Calculated properties

Hf$_2$Cu$_2$Be$_{15}$ in R$\bar{3}$m
functional: r²SCAN
V/N: 9.6 Å³ per atom

La$_6$Rh$_4$Pd in I$\bar{4}$2m
functional: r²SCAN
plasma frequency: 2.92 eV
Fermi velocity v$_F$ (rms): 3.73 ×10⁵ m/s
ρ·λ: 23.2 ×10⁻¹⁶ Ω m²
smallest principal plasma frequency: 2.51 eV
maximum plasma energy ħω_p: 3.10 eV
electrical resistivity times electron mean free path (ρ·λ) for transport along the best axis: 21.0 ×10⁻¹⁶ Ω m²